Computed values

When a (100)-oriented surface of CaLa2Ni2 intermetallic in Cmmm (8.3 Å thick film) is calculated with DFT-HSE06 (remark: doubtful: it includes the strain energy of another functional's geometry), the E_surf is 0.73 J/m2.
We ran DFT-r2SCAN on the (001) surface of Pd2In in Pnma (4.1 Å film) and found that its E_surf is 1.35 J/m2.
We ran BEEF-vdW on the (10-10) surface of Sc3RhNi2Sn3 in P-62m (6.3 Å film) (remark: doubtful: it includes the strain energy of another functional's geometry) and found that its E_surf is 1.43 J/m2.
We ran DFT-r2SCAN on a (100)-oriented surface of strontium antimonide (Sr2Sb) in I4/mmm (4.9 Å thick film) and found that its E_surf is 0.40 J/m2.
When the (11-20) surface of CsAcSSe in R3m (6.7 Å film) is calculated with DFT-HSE06, the E_surf is 0.56 J/m2.
We ran HSEsol on a (001)-oriented surface of ScCuSSe in C2/m (11.7 Å thick film) (remark: doubtful: it includes the strain energy of another functional's geometry) and found that its E_surf is 0.33 J/m2.
We ran DFT-PBEsol on a (100)-oriented surface of strontium vanadium oxide (SrV3O8) in C2/m (4.3 Å thick film) and found that its E_surf is 1.49 J/m2.
When a (0001)-oriented surface of BaPb3 intermetallic in R-3m (14.3 Å thick film) is calculated with DFT-HSE06 (remark: doubtful: it includes the strain energy of another functional's geometry), the E_surf is 0.36 J/m2.